Computed values

- elemental tantalum (Im-3m), substitutional Fe on the Ta site at the 1/2⟨111⟩ screw dislocation, b = 1/2⟨111⟩, ξ ∥ ⟨111⟩, defect repeated periodically every 8.5 Å along the line: DFT-PBEsol Fe nearest-neighbour distance at the dislocation core 2.59 Å, net charge of Fe at the dislocation core from Löwdin population analysis 0.36 e, distance of the lowest-energy site from the dislocation core centre 3.0 Å, excess Voronoi cell volume at its preferred segregation site in the solute-free core 0.6 %
- molybdenum (Im-3m), substitutional Fe on the Mo site at the 1/2⟨111⟩ 71° mixed dislocation, Burgers vector b = 1/2⟨111⟩, ξ = ⟨111⟩, glide on (110), linear defect density of 1 per 8.1 Å: DFT-PBEsol bulk value of the shortest Fe bond length 2.70 Å, Löwdin charge of Fe in the bulk 0.50 e, Hirshfeld μ(Fe), bulk site 2.34 μ_B